crystal & space group & case & theory & remark & result \\
\hline
tetragonal Ag4Cu (110) surface & I4/m & film 13.4 angstroms in thickness & HSE12 & - & work function φ 3.97 eV \\
tetragonal BaAg2InSe4 (100) surface & I-42m & film 10.8 angstroms in thickness & r2SCAN+D3(BJ)-ATM+SOC & - & density of states within about 0.2 eV of the Fermi energy 0.486 states/eV per atom \\
monoclinic Sr2AuIn3 (010) surface & Cm & film 4.9 angstroms in thickness & r2SCAN & - & density of states within about 0.2 eV of the Fermi energy 0.714 states/eV per atom \\
monoclinic VMoPt4Si6 & Pm & neutral vacancy on the Si sublattice (site 4 of 6), 24-atom cell, chemical potentials of the pure elements & PBEsol & - & E_f 3.06 eV \\
trigonal InGa4BP6 & P3m1 & neutral P-on-Ga antisite defect (site 3 of 4), 48-atom cell, chemical potentials of the pure elements & MACE-MPA-0 (machine-learned potential) & - & E_f 1.97 eV \\
WTi2SiC4 & P3m1 & - & PBEsol & without LO-TO splitting & highest-frequency Γ mode without LO–TO splitting 787 cm-1 \\
monoclinic TiTa2C2 & C2/c & O substitutional on C, 1 in every 12 substituted & r2SCAN & - & energy of substitution -2.33 eV \\
InGa3P3As & Pm & - & HSE06 & - & calculated electronic band gap 1.78 eV \\
CrB-type YGe (110) surface & Cmcm & film 3.9 angstroms in thickness & mBEEF & - & work function φ 2.62 eV \\
Ba2GaAl4Si3 & P-4m2 & neutral Al vacancy (site 3 of 3), 40-atom cell, from the pure elements & r2SCAN+SOC & doubtful: it includes the strain energy of another functional's geometry & E_f 0.62 eV \\
orthorhombic LiSrBi (100) surface & Pnma & film 4.0 angstroms in thickness & PBEsol & doubtful: the cells may differ in a second way, such as a distortion that only some of them made, so their differences needn't come from the stated change & surface energy γ 0.58 J/m² \\
monoclinic Y3Sc2AlN6 & C2/m & - & r2SCAN & - & average volume per atom 12.5 Å3/atom \\
tetragonal BaCaPb (101) surface & P4/nmm & film 4.4 angstroms in thickness & TASK & - & IP 1.91 eV \\
tetragonal Mn2Co4ZnIn & P4/mmm & - & PBEsol & - & mixing enthalpy with respect to Fm-3m MnCo2Zn and Fm-3m MnCo2In 13.13 meV atom⁻¹ \\
tetragonal BaAuNiSn2 (100) surface & P4/nmm & film 9.4 angstroms in thickness & HISS+SOC & doubtful & density of states within about 0.2 eV of the Fermi energy 0.546 states/eV per atom \\
tetragonal CaAg2Ge2 (100) surface & I4/mmm & film 8.6 angstroms in thickness & HSE06 & doubtful & density of states within about 0.2 eV of the Fermi energy 0.247 states/eV per atom \\